DFT results

r2SCAN meta-GGA predicts that a neutral Y vacancy in hexagonal YCuSi in P63/mmc (24-atom cell) has a mean density of states in a window of roughly ±0.4 eV centred on E_F of 0.438 states/eV per atom.
r2SCAN meta-GGA predicts that Sn-site vanadium in tetragonal ZnSnSb2 in I-42d (25% V) (remark: doubtful: the moment doesn't fit the electron count, so bands are partly filled on this k-mesh) has a total spin magnetic moment of the cell of 2.107 Bohr magnetons and a highest spin magnetic moment among all atomic sites of 2.172 Bohr magnetons.